Simulation summary

MACE-MPA-0 (machine-learned potential) run on MgInIBrCl (Pmmm) finished: highest zone-centre vibration of the computed cell = 311.2 cm⁻¹
PET-OMat-S+D3(BJ) (machine-learned potential) run on P2S3 (P-1) finished: highest zone-centre vibration of the computed cell = 487.4 cm⁻¹
DFT (PBEsol) run on RbIBrCl (#160) finished: highest zone-centre vibration of the computed cell = 236.8 cm⁻¹, energy of mixing from RbIBr2 and RbICl2 in the R-3m structure = 3.670 meV/atom
PET-OMAD-S (machine-learned potential) run on CaSnSe2 (#123) finished: highest zone-centre vibration of the computed cell = 179.4 cm⁻¹, energy of mixing from SnSe and CaSe in the Fm-3m structure = 0.457 meV/atom
DFT (PBEsol) run on B3 beryllium selenide finished: highest zone-centre vibration of the computed cell = 611.0 cm⁻¹
DFT (PBEsol) run on Ge2C3 (#12) finished: highest zone-centre vibration of the computed cell = 913.1 cm⁻¹
DFT (PBEsol) run on CsTlPdS2 (Cm) finished: highest zone-centre vibration of the computed cell = 324.5 cm⁻¹
r²SCAN+D3(BJ) run on ordered NaCl0.75Br0.25 (#221) finished: highest zone-centre vibration of the computed cell = 214.5 cm⁻¹
HSE06 hybrid DFT run on SrCaPbSnO6 (#7) finished: highest zone-centre vibration of the computed cell = 690.7 cm⁻¹, energy of mixing from Sr2PbSnO6 and Ca2PbSnO6 in the P21/c structure = 7.033 meV/atom
r2SCAN meta-GGA run on Pb3GeO8 (R-3) finished: highest zone-centre vibration of the computed cell = 649.0 cm⁻¹
DFT (PBEsol) run on AgCaAlTe3 (P1) finished: highest zone-centre vibration of the computed cell = 320.6 cm⁻¹, hole mass (harmonic mean over directions) = 0.440 m_e
DFT (PBEsol) run on CuAgGeS2Te (#1) finished: highest zone-centre vibration of the computed cell = 375.4 cm⁻¹, energy of mixing from Ag2GeS2Te and Cu2GeS2Te in the Imm2 structure = -1.700 meV/atom
DFT (PBEsol) run on NiAl2 (#225) finished: highest zone-centre vibration of the computed cell = 336.0 cm⁻¹
r2SCAN meta-GGA run on rock-salt BaTe (Fm-3m) finished: highest zone-centre vibration of the computed cell = 100.7 cm⁻¹
r²SCAN+D3(BJ) run on ordered Al2Se1.5S1.5 (#8) finished: highest zone-centre vibration of the computed cell = 513.5 cm⁻¹, energy of mixing from Al2Se3 and Al2S3 in the P3m1 structure = 11.76 meV/atom
r2SCAN meta-GGA run on ordered Zn0.25Cd0.75S0.5Se0.5 (#8) finished: highest zone-centre vibration of the computed cell = 282.1 cm⁻¹, energy of mixing from Cd2SSe and Zn2SSe in the Cm structure = 15.88 meV/atom
r2SCAN meta-GGA run on potassium diiodoaurate (#12) finished: highest zone-centre vibration of the computed cell = 201.1 cm⁻¹
r2SCAN meta-GGA run on Cu2HgSiSe4 (#121) finished: highest zone-centre vibration of the computed cell = 404.2 cm⁻¹
DFT-LDA run on CaMgTi2O6 (#146) finished: highest zone-centre vibration of the computed cell = 749.0 cm⁻¹, energy of mixing from MgTiO3 and CaTiO3 in the R-3 structure = 5.671 meV/atom
PET-OMat-S (machine-learned potential) run on CrWPt2 (#12) finished: highest zone-centre vibration of the computed cell = 222.6 cm⁻¹
r2SCAN meta-GGA run on ordered Cs0.5K0.5NbO3 (#160) finished: highest zone-centre vibration of the computed cell = 857.4 cm⁻¹
PET-OMat-S (machine-learned potential) run on chalcopyrite LiInTe2 (I-42d) finished: highest zone-centre vibration of the computed cell = 293.2 cm⁻¹
DFT-LDA run on TiSnO4 (#109) finished: highest zone-centre vibration of the computed cell = 780.9 cm⁻¹, energy of mixing from SnO2 and TiO2 in the P42/mnm structure = 48.76 meV/atom
PET-OMat-S (machine-learned potential) run on Sr2CuAg3Te4 (#21) finished: highest zone-centre vibration of the computed cell = 129.4 cm⁻¹, energy of mixing from SrAg2Te2 and SrCu2Te2 in the I4/mmm structure = 13.53 meV/atom